First-principles data

Compound	Space group	System	Method	Lowest zone-centre optic mode frequency (negative when imaginary) [cm-1]
Ba₂AgCuSb₂	P6̄m2	at the lattice parameters of Ba₂AgCuAs₂	r2SCAN meta-GGA	48.33
Sc₃LiAl₂	P4/mmm	-	SevenNet-l3i5 (machine-learned potential)	100.6